| compound | symmetry | system | functional | result |
|---|---|---|---|---|
| CoNiW<sub>2</sub>P<sub>4</sub> | P-3m1 | - | r²SCAN+rVV10 | near-Fermi-level density of states (DOS, window half-width ≈ 0.2 eV) 0.309 states/eV per atom |
| Ru<sub>3</sub>PtNiAl<sub>5</sub> | P4mm | +3% shear strain between [001] and [100] | DFT-PBEsol | near-Fermi-level density of states (DOS, window half-width ≈ 0.2 eV) 0.433 states/eV per atom; E<sub>strain</sub> 4.129 meV per atom; shear stress σ<sub>s</sub> 3.380 GPa |